{"formula": "amorphous In-Zn oxide (In:Zn = 5:1)", "case": "In atom (bonded to 5 O; 2.75 Å from the defect) at interstitial H (charge +1; as a hydroxyl; nearest metals In at 2.6 Å, In at 2.8 Å, In at 2.9 Å, In at 2.9 Å and In at 3.1 Å)", "xc": "LAK on r2SCAN geometries", "remark": "such values missed their lab check, which had only other elements; a learned potential made the glass", "quadrupole coupling C_Q of ¹¹⁵In [MHz]": 288}
{"formula": "a-In-Ga-O (cation ratio In:Ga = 2:1)", "case": "In atom (bonded to 6 O at 2.15 to 2.52 Å), defect-free, melt-quenched sample 3", "xc": "HSE06 on r2SCAN geometries", "remark": "such values missed their lab check, which had only other elements; a learned potential made the glass; the sign means little, as η is near 1", "quadrupole coupling C_Q of ¹¹⁵In [MHz]": 143}
{"formula": "a-In-Zn-O (cation ratio In:Zn = 2:1)", "case": "In atom (bonded to 6 O at 2.09 to 2.35 Å), defect-free, melt-quenched sample 5", "xc": "HSE06 on r2SCAN geometries", "remark": "such values missed their lab check, which had only other elements; a learned potential made the glass", "quadrupole coupling C_Q of ¹¹⁵In [MHz]": 165}
{"formula": "amorphous In-Ga-Zn oxide (In:Ga:Zn = 10:1:1)", "case": "In atom (bonded to 5 O at 2.10 to 2.28 Å), defect-free, quenched sample 5", "xc": "r²SCAN", "remark": "such values missed their lab check, which had only other elements; a learned potential made the glass", "quadrupole coupling C_Q of ¹¹⁵In [MHz]": 213, "field-gradient asymmetry η": 0.65}
{"formula": "amorphous InGaZnO_x (In/Ga/Zn molar ratio 3/2/1)", "case": "In atom (bonded to 7 O; to 6 O without the defect; 1.92 Å from the defect) at an O vacancy with one H 6.8 Å away (charge +1; as H on metal; the missing O was bonded to 2 In, 1 Ga and 1 Zn; the metals nearest to the vacant site are Zn at 1.9 Å, In at 1.9 Å, Ga at 2.3 Å, In at 2.5 Å and In at 3.4 Å)", "xc": "r²SCAN", "remark": "such values missed their lab check, which had only other elements; a learned potential made the glass; includes a lasting rearrangement of the glass", "quadrupole coupling C_Q of ¹¹⁵In [MHz]": 102, "field-gradient asymmetry η": 0.86}
{"formula": "amorphous In-Ga oxide (In:Ga = 1:2)", "case": "In atom (bonded to 6 O; 2.68 Å from the defect) at interstitial H (charge -1; as H on metal; nearest metals Ga at 1.5 Å, In at 2.7 Å, Ga at 2.8 Å, Ga at 3.5 Å and Ga at 3.6 Å)", "xc": "HSE06 on r2SCAN geometries", "remark": "such values missed their lab check, which had only other elements; a learned potential made the glass; usually not the lowest form at this charge; includes a lasting rearrangement of the glass", "quadrupole coupling C_Q of ¹¹⁵In [MHz]": -185}
{"formula": "a-In-Zn-O (cation ratio In:Zn = 1:1)", "case": "In atom (bonded to 6 O at 2.10 to 2.27 Å), defect-free, melt-quenched sample 5", "xc": "r²SCAN", "remark": "such values missed their lab check, which had only other elements; a learned potential made the glass", "quadrupole coupling C_Q of ¹¹⁵In [MHz]": -118, "field-gradient asymmetry η": 0.53}
{"formula": "a-In-Ga-O (cation ratio In:Ga = 3:1)", "case": "In atom (bonded to 5 O; 3.46 Å from the defect) at an O vacancy holding one H (charge +1; as H on metal; the missing O was bonded to 4 In; nearest metals In at 2.2 Å, In at 2.4 Å, In at 2.6 Å, In at 2.7 Å and Ga at 2.9 Å)", "xc": "HSE06 on r2SCAN geometries", "remark": "such values missed their lab check, which had only other elements; a learned potential made the glass", "quadrupole coupling C_Q of ¹¹⁵In [MHz]": -140}
{"formula": "In2O3 with an amorphous structure", "case": "In atom (bonded to 6 O; 3.48 Å from the defect) at interstitial H (charge -1; as H on metal; nearest metals In at 1.8 Å, In at 2.0 Å, In at 3.1 Å, In at 3.2 Å and In at 3.2 Å)", "xc": "LAK on r2SCAN geometries", "remark": "such values missed their lab check, which had only other elements; a learned potential made the glass; usually not the lowest form at this charge", "quadrupole coupling C_Q of ¹¹⁵In [MHz]": 165}
{"formula": "amorphous In-Zn oxide (In:Zn = 1:2)", "case": "In atom (with a share of the trapped electrons; neighbours O at 2.17, 2.20, 2.26 and 2.29 Å; nearest metal Zn at 2.76 Å; 2.33 Å from the defect) at an O vacancy holding one H (charge -1; as H on metal; the missing O was bonded to 2 In and 2 Zn; nearest metals Zn at 1.9 Å, In at 2.1 Å, In at 2.3 Å, Zn at 2.7 Å and Zn at 3.2 Å)", "xc": "r²SCAN", "remark": "such values missed their lab check, which had only other elements; a learned potential made the glass; it may ionize in a larger cell; metals trap two of the electrons, and in HSE06 such forms are almost never as stable as charge +1", "quadrupole coupling C_Q of ¹¹⁵In [MHz]": 288, "field-gradient asymmetry η": 0.69}
{"formula": "amorphous InGaZnO_x (In/Ga/Zn molar ratio 2/3/1)", "case": "In atom (bonded to 4 O at 2.01 to 2.12 Å), defect-free, melt-quenched sample 6", "xc": "r²SCAN", "remark": "such values missed their lab check, which had only other elements; a learned potential made the glass", "quadrupole coupling C_Q of ¹¹⁵In [MHz]": 203, "field-gradient asymmetry η": 0.52}
{"formula": "amorphous InGaZnO_x (In/Ga/Zn molar ratio 4/1/1)", "case": "In atom (with a share of the trapped electrons; neighbours O at 2.05, 2.19, 2.28 and 2.47 Å; nearest metal In at 2.89 Å; 5.79 Å from the defect) at interstitial H (charge -1; as a hydroxyl; nearest metals In at 2.6 Å, In at 2.7 Å, In at 2.8 Å, Zn at 3.2 Å and In at 3.2 Å)", "xc": "HSE06 on r2SCAN geometries", "remark": "such values missed their lab check, which had only other elements; a learned potential made the glass; it may ionize in a larger cell; metals trap two of the electrons, and in HSE06 such forms are almost never as stable as charge +1; the sign means little, as η is near 1", "quadrupole coupling C_Q of ¹¹⁵In [MHz]": -326, "field-gradient asymmetry η": 0.91}
{"formula": "a-In-Zn-O (cation ratio In:Zn = 1:3)", "case": "In atom (bonded to 6 O; 3.46 Å from the defect) at interstitial H (charge -1; as H on metal; nearest metals Zn at 1.6 Å, Zn at 1.7 Å, Zn at 2.0 Å, Zn at 2.6 Å and Zn at 3.4 Å)", "xc": "r²SCAN", "remark": "such values missed their lab check, which had only other elements; a learned potential made the glass; usually not the lowest form at this charge; the sign means little, as η is near 1", "quadrupole coupling C_Q of ¹¹⁵In [MHz]": 230, "field-gradient asymmetry η": 0.99}
{"formula": "amorphous In-Ga-Zn oxide (In:Ga:Zn = 3:1:1)", "case": "In atom (bonded to 5 O; to 6 O without the defect; 2.04 Å from the defect) at an O vacancy (charge 0; the missing O was bonded to 2 In, 1 Ga and 1 Zn; nearest metals Ga at 1.4 Å, In at 2.0 Å, In at 2.2 Å, Zn at 2.6 Å and Ga at 3.2 Å)", "xc": "r²SCAN", "remark": "such values missed their lab check, which had only other elements; a learned potential made the glass; it may ionize in a larger cell", "quadrupole coupling C_Q of ¹¹⁵In [MHz]": 252, "field-gradient asymmetry η": 0.37}